B3 zinc monoxide | DFT-PBEsol | vt (polycrystal): 2.604 km s⁻¹ | Debye temperature (elastic): 384.5 K; vs observed: ZnO (P63mc): Debye temperature 416 K; ZnO (zincite, P63mc): transverse speed of sound 2.95 km/s
Ba2Mg4BiAs3 (Cm) | PET-OMAD-S (machine-learned potential) | vt (polycrystal): 2.429 km s⁻¹ | Debye temperature (elastic): 263.0 K
NaLi₃I₄ (Pm3̄m, no. 221) | DFT-PBEsol | vt (polycrystal): 1.761 km s⁻¹ | Debye temperature (elastic): 192.2 K
Cs₃KCl₄ (Pm3̄m, no. 221) | DFT-PBEsol | vt (polycrystal): 1.522 km s⁻¹ | Debye temperature (elastic): 149.1 K